First-principles data

Within DFT-PBEsol, Mo_{Ti}^0 in MoTiSi in No. 62 (24-atom cell, chemical potentials of the pure elements) is found to have a formation enthalpy of 1.3 eV.

Within hybrid DFT (HSE06), V_{N}^0 (3-fold site) in LaRbSiC4N8 in No. 82 (30-atom cell, chemical potentials of the pure elements) is found to have a formation enthalpy of 3.1 eV.

A neutral Pt vacancy in BaPtGa3 in I4mm (25-atom cell, from the pure elements) was studied in optB88-vdW (remark: doubtful: it includes the strain energy of another functional's geometry), where its formation enthalpy equals 2.3 eV.

V_{V}^0 (14-fold site) in W5V8 in No. 166 (V-rich limit, 52-atom supercell) was studied in DFT (r2SCAN), where its formation enthalpy equals 2.8 eV.

Within DFT-PBEsol, V_{Se}^0 (site 5 of 6) in Zn3Cd2MgSe6 in No. 156 (36-atom cell, chemical potentials of the pure elements) is found to have a formation enthalpy of 3.5 eV.

Within BEEF-vdW, Cd_{Te}^0 (site 1 of 5) in Cd5MgSTe5 in No. 156 (36-atom cell, chemical potentials of the pure elements) (remark: doubtful: it includes the strain energy of another functional's geometry) is found to have a formation enthalpy of 2.8 eV.

Within DFT (LDA), Al_{Ru}^0 (next to 6 Al and 3 U) in AlRuU in No. 189 (27-atom cell, chemical potentials of the pure elements) (remark: doubtful: it includes the strain energy of another functional's geometry) is found to have a formation enthalpy of 1.6 eV.

N_{i}^0 in indium gallium zinc oxide in No. 160 (28-atom cell, chemical potentials of the pure elements) was studied in hybrid DFT (HSE06) (remark: doubtful: it includes the strain energy of another functional's geometry), where its formation enthalpy equals 5.0 eV.

V_{Cu}^0 (next to 8 Cu and 2 Si) in Cu11CaSi in No. 2 (26-atom cell, chemical potentials of the pure elements) was studied in DFT-PBEsol, where its formation enthalpy equals 1.1 eV.

Within AM05, a neutral Al vacancy (site 1 of 4) in In4Al4P5Sb3 in Pm (64-atom cell, from the pure elements) (remark: doubtful: it includes the strain energy of another functional's geometry) is found to have a formation enthalpy of 2.8 eV.

Te_{As}^0 in Sc8As3Te4S in No. 166 (32-atom cell, chemical potentials of the pure elements) was studied in DFT-PBEsol, where its formation enthalpy equals 0.8 eV.

Sb_{i}^0 in Ni3La2MgSb4 in No. 115 (30-atom cell, chemical potentials of the pure elements) was studied in DFT (LDA) (remark: doubtful: it includes the strain energy of another functional's geometry), where its formation enthalpy equals 1.8 eV.